First-principles data

1. LaSc0.75Ga0.25O3/PbHfO3 heterojunction on a (001) PbHfO3 substrate: a dielectric-dependent hybrid with spin–orbit coupling (remark: this method failed a lab check: barrier for electrons) conduction band offset Ec(second layer) − Ec(first layer) -1.96 eV
2. GaAs/Ga0.25Al0.75As heterojunction on a (110) GaAs substrate: HSE06 with spin–orbit coupling conduction band offset Ec(second layer) − Ec(first layer) 0.219 eV, valence band offset Ev(first layer) − Ev(second layer) 0.431 eV, computed band gap of the first layer 1.30 eV, computed band gap of the second layer 1.95 eV
3. Al0.1875Ga0.8125Sb/InAs on InAs(001): HSE06 with spin–orbit coupling conduction band offset Ec(second layer) − Ec(first layer) -1.04 eV, valence band offset Ev(first layer) − Ev(second layer) 0.525 eV, computed band gap of the first layer 0.810 eV, computed band gap of the second layer 0.300 eV
4. GaSb/In0.75Al0.25As0.75Sb0.25 heterojunction on a (001) GaSb substrate: HSE06 with spin–orbit coupling conduction band offset Ec(second layer) − Ec(first layer) -0.525 eV, valence band offset Ev(first layer) − Ev(second layer) 0.467 eV, computed band gap of the first layer 0.589 eV, computed band gap of the second layer 0.531 eV